DFT results

AlGa7P8 (No. 216), P self-interstitial (P_i) by r2SCAN with HSE06 band edges → zero phonon line (hole capture at charge -1) 1.29 eV, relaxation energy (hole capture at charge -1) 0.23 eV, mean phonon energy (hole capture at charge -1) 36 meV, lower bound on the Huang Rhys factor (hole capture at charge -1) 6.3, classical barrier to nonradiative capture (hole capture at charge -1) 1.25 eV, emission peak if radiative (hole capture at charge -1) 1.06 eV
HfZrO4 (HZO) (No. 4), Zr-site Al (Al_Zr), in the growth environment that most promotes this defect by r2SCAN with HSE06 band edges (remark: further charges may be stable) → formation energy with Fermi level in mid gap 0.93 eV
Ga2Cu2Te3S (No. 5), Cu-site vanadium by r2SCAN+rVV10 with HSE06 band edges → unpaired electrons (charge +2) 2, unpaired electrons (charge +1) 3, unpaired electrons (charge 0) 4, unpaired electrons (charge -2) 4
zinc-blende GaP (F-43m), S on P's site next to Te on P's site by DFT (r2SCAN) → binding energy (positive if they attract) (S_P(+1) + Te_P(+1) → S_P–Te_P(+2)) -0.32 eV
Ca2BiGaO6 (P21/c), O vacancy, site 4e at 0.26 0.7 0.05 by r2SCAN with HSE06 band edges (remark: further charges may be stable) → unpaired electrons (charge +2) 0.00, unpaired electrons (charge +1) 1, unpaired electrons (charge 0) 0.00
MoFeN2(10-14) surface (No. 194), terminated by N over FeMo by DFT (r2SCAN) → work function 4.2 eV
BiSe2 (bismuth diselenide) (No. 12), Se-site Cl (Cl_Se), Wyckoff 4i, x = 0.31, y = 0, z = 0.38, growth conditions giving the defect its lowest formation energy by r2SCAN+rVV10 with HSE06 band edges → formation energy with Fermi level in mid gap 0.15 eV
anatase titania, Mg–vacancy defect pair (Mg_Ti–V_O) by hybrid DFT (HSE06) (remark: Mg_Ti–v_O(+2) is lower with its parts further apart; the host may rearrange around Mg_Ti–v_O(+2)) → metastable transition level above valence band (+2/+1) 1.22 eV, metastable transition level below conduction band (+2/+1) 2.43 eV
YPd2Ge2 (I4/mmm), neutral Y vacancy, Y-rich by DFT (r2SCAN) → defect formation energy 4.2 eV
CaBPO5 (calcium borophosphate) (No. 152), (01-12) surface, terminated by BO2 over O by DFT (r2SCAN) → filled surface states above valence top 0.68 eV, empty surface states below conduction bottom 0.37 eV, tensile surface stress averaged over directions -0.1 N/m
Al3InAs4 (No. 215), Al-site Si (Si_Al), in the growth environment that most promotes this defect by r2SCAN with HSE06 band edges (remark: further charges may be stable) → formation energy with Fermi level at valence band top (charge +1) -0.57 eV, formation energy with Fermi level at valence band top (charge 0) 1.51 eV, formation energy with Fermi level at valence band top (charge -1) 3.47 eV
bixbyite indium sesquioxide, Hf–Mo defect pair (Hf_In–Mo_In) by hybrid DFT (HSE06) (remark: Hf_In–Mo_In(+4) may not be converged) → binding energy (positive if they attract) (Hf_In(+1) + Mo_In(+3) → Hf_In–Mo_In(+4)) -0.93 eV